First-principles data

[B3LYP-D4/C-PCM with no outer waters] uncharged aqueous species [MoO(H2PO4)(OH)2(H2O)2], distorted octahedral, doublet, ligand bound by 1 phosphoryl O, protonated at phosphoryl O ×2; ligand, in any protonation state: phosphate: molybdenum–phosphoryl O bond length = 2.053 Å, molybdenum–oxo bond distance = 1.681 Å, d_min(Mo–OH) = 1.929 Å, length of the longest molybdenum–hydroxide bond = 1.949 Å, r_min(Mo–O_water) = 2.173 Å, longest Mo–OH2 bond length = 2.424 Å